First-principles data

amorphous InGaZnO<sub>4</sub> generated with a cooling rate of 3 K/ps, O atom (bonded to 1 In and 2 Ga; to 2 In and 1 Ga without the defect; 2.90 Å from the defect) at an O vacancy holding one H (charge +1; as H on metal; the missing O was bonded to 1 Ga and 2 Zn; nearest metals Ga at 1.5 Å, Zn at 2.0 Å, Zn at 2.6 Å, Ga at 2.9 Å and Ga at 2.9 Å) | HSE06 on r2SCAN geometries (remark: such values missed their lab check; a learned potential made the glass; includes a lasting rearrangement of the glass; the sign means little, as η is near 1) | ¹⁷O quadrupole coupling constant (C_Q) -4.11 MHz